Crystal & Symmetry & System & Functional & Remark & Result \\
\hline
Sr3Ca3Nb2O8 & Fmmm & - & PBE & doubtful & electronic DOS in a window of about ±0.4 eV centered on the Fermi energy 0.438 states/eV per atom \\
InAuO$_{2}$ & R$\bar{3}$m, No. 166 & neutral O-site vacancy (VO), supercell of 28 atoms & r2SCAN & - & electronic DOS in a window of about ±0.4 eV centered on the Fermi energy 0.006 states/eV per atom \\
Cu$_{4}$KS$_{3}$ & P4/mmm, No. 123 & - & vdW-DF-cx & doubtful & electronic DOS in a window of about ±0.4 eV centered on the Fermi energy 0.391 states/eV per atom \\
CrLaGe$_{3}$ & P6$_{3}$/mmc, No. 194 & Sr dopant on a La site (SrLa), x_Sr = 25% & PBEsol & - & electronic DOS in a window of about ±0.4 eV centered on the Fermi energy 0.350 states/eV per atom; spin polarization around the Fermi energy -14.29 %; total spin magnetic moment of the cell 5.758 Bohr magnetons; maximum atom-resolved spin moment 1.636 Bohr magnetons \\
InGaP$_{2}$ & C2/m, No. 12 & Te dopant on a P site (TeP), 1 out of 18 & PBE & - & electronic DOS in a window of about ±0.4 eV centered on the Fermi energy 0.446 states/eV per atom \\
hexagonal close-packed Zr & - & - & PBE & - & electronic DOS in a window of about ±0.4 eV centered on the Fermi energy 1.127 states/eV per atom \\
AlMoSi & P3$_{2}$12, No. 153 & - & PBEsol & - & electronic DOS in a window of about ±0.4 eV centered on the Fermi energy 0.447 states/eV per atom \\
C15 Laves phase Pd$_{2}$Ba & Fd$\bar{3}$m, No. 227 & Cu dopant on a Pd site (CuPd), 1 out of 16 & vdW-DF-cx & doubtful & electronic DOS in a window of about ±0.4 eV centered on the Fermi energy 0.322 states/eV per atom \\